crystal; space group; system; functional; d_min(Bi–N), q = +2 [Å]; off-center distance of the Bi dopant, charge state +2 [Å]; d_min(Bi–N), q = -1 [Å]; off-center distance of the Bi dopant, charge state -1 [Å]; d_min(Bi–N), q = -2 [Å]; off-center distance of the Bi dopant, charge state -2 [Å]
YAl3N4; Cm; Bi on Al's site, an ordered alloy, on the 2a site with 4 N neighbours at a mean 1.96 Å; r²SCAN; 2.15; 0.06; 2.32; 0.29; 2.36; 0.49